Crystal  Space group  System  Method  Remark  γ$_{surf}$ [J m⁻²]
Al$_{5}$P$_{2}$As$_{2}$Sb  R3m, rhombohedral  (11$\bar{2}$0) face, 4.0 Å film  SevenNet-l3i5 (machine-learned potential)  -  0.56
Ti$_{2}$TaNb$_{3}$  P$\bar{1}$, triclinic  (010) face, 10.7 Å film  GGA-PBEsol  -  2.42
Ti4TaCo5  P4/mmm  (101) surface, 11.4 Å film  r²SCAN  -  2.82
Y$_{2}$RhAl$_{4}$Ge$_{2}$  I4/mmm, tetragonal  (100) face, 6.2 Å film  N12  doubtful: it includes the strain energy of another functional's geometry  1.52